r2SCAN gives Al2Ag3LiSr2Se8 (P2) (remark: doubtful: it includes the strain energy of another functional's geometry) an E_mix (ref. SrAg2AlSe4 and SrLi2AlSe4, both I222) of -12.38 meV per atom.